CsH2 (C2/m, no. 12)
functional: DFT-r2SCAN
occupation n_5p per Cs atom: 6.0
normalized first moment of the occupied Cs 5p projected density of states about the VBM: -8.35 eV
occupation n_1s per H atom: 1.3
normalized first moment of the occupied H 1s projected density of states about the VBM: -2.79 eV

Ca2LaTaN4 (Pmn21, no. 31)
functional: DFT-r2SCAN
occupation n_2p per N atom: 4.3
normalized first moment of the occupied N 2p projected density of states about the VBM: -1.56 eV

FrSrAt3 (Cmcm, no. 63)
functional: r2SCAN+rVV10
occupation n_6p per At atom: 5.7
normalized first moment of the occupied At 6p projected density of states about the VBM: -0.99 eV

aluminum (Al) (Pm-3n, no. 223)
functional: DFT-r2SCAN
occupation n_3p per Al atom: 2.0
occupied Al 3p band center relative to the Fermi level: -4.46 eV

La3PuO6Cl3 (P21)
functional: r2SCAN+U
occupation n_5d per La atom: 1.1
normalized first moment of the occupied La 5d projected density of states about the VBM: -2.92 eV
occupation n_4f per La atom: 0.2
normalized first moment of the occupied La 4f projected density of states about the VBM: -1.96 eV
occupation n_6d per Pu atom: 1.5
normalized first moment of the occupied Pu 6d projected density of states about the VBM: -3.59 eV

Pt2ZnIn (I4/mmm, no. 139)
functional: DFT-r2SCAN
occupation n_5d per Pt atom: 9.1
occupied Pt 5d band center relative to the Fermi level: -3.72 eV
occupation n_3d per Zn atom: 10
occupied Zn 3d band center relative to the Fermi level: -7.90 eV
occupation n_5s per In atom: 1.2
occupied In 5s band center relative to the Fermi level: -7.18 eV

Tl2SnTeS5 (Cmc21)
functional: r2SCAN+rVV10
occupation n_5s per Te atom: 1.9
normalized first moment of the occupied Te 5s projected density of states about the VBM: -11.98 eV
occupation n_5p per Te atom: 3.1
occupation n_3p per S atom: 4.6
normalized first moment of the occupied S 3p projected density of states about the VBM: -2.96 eV

SrEuCl2F2 (P4mm, no. 99)
functional: DFT-r2SCAN
occupation n_2p per F atom: 5.7
normalized first moment of the occupied F 2p projected density of states about the VBM: -7.45 eV

La4IrSn (C2/c, no. 15)
functional: DFT-r2SCAN
occupation n_5d per La atom: 2.2
occupied La 5d band center relative to the Fermi level: -1.79 eV
occupation n_4f per La atom: 0.2
occupied La 4f band center relative to the Fermi level: -1.70 eV
occupation n_5d per Ir atom: 7.9
occupied Ir 5d band center relative to the Fermi level: -3.00 eV

UPt2 (Cmcm, no. 63)
functional: DFT-r2SCAN
occupation n_6d per U atom: 2.7
occupied U 6d band center relative to the Fermi level: -3.48 eV
occupation n_5f per U atom: 2.9
occupied U 5f band center relative to the Fermi level: -0.98 eV
occupation n_5d per Pt atom: 8.8
occupied Pt 5d band center relative to the Fermi level: -3.64 eV

C12H12HgI2N2 (P-1, no. 2)
functional: r2SCAN+rVV10
occupation n_2p per C atom: 2.7
normalized first moment of the occupied C 2p projected density of states about the VBM: -5.09 eV
occupation n_5p per I atom: 5.5
normalized first moment of the occupied I 5p projected density of states about the VBM: -0.91 eV

SrLa2P2N6 (P-1, no. 2)
functional: DFT-r2SCAN
occupation n_5d per La atom: 1.3
normalized first moment of the occupied La 5d projected density of states about the VBM: -3.00 eV
occupation n_4f per La atom: 0.2
normalized first moment of the occupied La 4f projected density of states about the VBM: -1.95 eV
occupation n_3p per P atom: 1.5
normalized first moment of the occupied P 3p projected density of states about the VBM: -4.59 eV

C5H8N10 (P21)
functional: r2SCAN+rVV10
occupation n_2p per C atom: 2.2
normalized first moment of the occupied C 2p projected density of states about the VBM: -5.32 eV
occupation n_1s per H atom: 0.5
normalized first moment of the occupied H 1s projected density of states about the VBM: -7.12 eV
occupation n_2p per N atom: 3.6
normalized first moment of the occupied N 2p projected density of states about the VBM: -4.13 eV

MgZr4Pd5 (P4/mmm, no. 123)
functional: DFT-r2SCAN
occupation n_4d per Zr atom: 2.9
occupied Zr 4d band center relative to the Fermi level: -2.48 eV
occupation n_4d per Pd atom: 9.3
occupied Pd 4d band center relative to the Fermi level: -3.78 eV

La2Fe12P7 (Pm)
functional: DFT-r2SCAN
occupation n_5d per La atom: 2.6
occupied La 5d band center relative to the Fermi level: -3.58 eV
occupation n_4f per La atom: 0.3
occupied La 4f band center relative to the Fermi level: -2.26 eV
occupation n_3d per Fe atom: 6.8
occupied Fe 3d band center relative to the Fermi level: -2.90 eV

BaCuIn2 (Cmcm, no. 63)
functional: DFT-r2SCAN
occupation n_5p per Ba atom: 6.0
occupied Ba 5p band center relative to the Fermi level: -14.05 eV
occupation n_3d per Cu atom: 9.8
occupied Cu 3d band center relative to the Fermi level: -3.05 eV
occupation n_5s per In atom: 1.3
occupied In 5s band center relative to the Fermi level: -5.33 eV

La2Mg4CoPd (Amm2, no. 38)
functional: DFT-r2SCAN
occupation n_4d per Pd atom: 9.4
occupied Pd 4d band center relative to the Fermi level: -3.43 eV

C22H18N4O4 (P-1)
functional: r2SCAN+rVV10
occupation n_2p per C atom: 2.5
normalized first moment of the occupied C 2p projected density of states about the VBM: -5.84 eV
occupation n_1s per H atom: 0.6
normalized first moment of the occupied H 1s projected density of states about the VBM: -7.16 eV
occupation n_2p per O atom: 4.7
normalized first moment of the occupied O 2p projected density of states about the VBM: -4.15 eV

Mn3OF5 (P1, no. 1)
functional: r2SCAN+U
occupation n_3d per Mn atom: 5.0
normalized first moment of the occupied Mn 3d projected density of states about the VBM: -2.82 eV
occupation n_2p per O atom: 5.1
normalized first moment of the occupied O 2p projected density of states about the VBM: -3.19 eV
occupation n_2p per F atom: 5.7
normalized first moment of the occupied F 2p projected density of states about the VBM: -5.14 eV

NiInGa (F-43m, no. 216)
functional: DFT-r2SCAN
occupation n_3d per Ni atom: 8.9
occupied Ni 3d band center relative to the Fermi level: -1.89 eV
occupation n_5s per In atom: 1.1
occupied In 5s band center relative to the Fermi level: -5.87 eV
occupation n_5p per In atom: 2.0
occupied In 5p band center relative to the Fermi level: -3.70 eV

BaAg6Bi2 (P4/mmm)
functional: r2SCAN+rVV10
occupation n_5p per Ba atom: 6.0
occupied Ba 5p band center relative to the Fermi level: -14.19 eV
occupation n_4d per Ag atom: 9.9
occupied Ag 4d band center relative to the Fermi level: -4.75 eV
occupation n_6s per Bi atom: 1.8
occupied Bi 6s band center relative to the Fermi level: -11.03 eV

PbCd(SeO4)2 (R-3, no. 148)
functional: DFT-r2SCAN
occupation n_4p per Se atom: 1.4
normalized first moment of the occupied Se 4p projected density of states about the VBM: -5.10 eV
occupation n_2p per O atom: 4.9
normalized first moment of the occupied O 2p projected density of states about the VBM: -2.06 eV

Ca3Ni2Cu2As4 (P-3m1, no. 164)
functional: DFT-r2SCAN
occupation n_3d per Ni atom: 8.9
occupied Ni 3d band center relative to the Fermi level: -2.00 eV
occupation n_3d per Cu atom: 9.8
occupied Cu 3d band center relative to the Fermi level: -3.29 eV
occupation n_4s per As atom: 1.7
occupied As 4s band center relative to the Fermi level: -11.41 eV

La6Pt2Sn (Immm)
functional: DFT-r2SCAN
occupation n_5d per La atom: 2.1
occupied La 5d band center relative to the Fermi level: -1.72 eV
occupation n_4f per La atom: 0.1
occupied La 4f band center relative to the Fermi level: -1.76 eV
occupation n_5d per Pt atom: 8.8
occupied Pt 5d band center relative to the Fermi level: -3.69 eV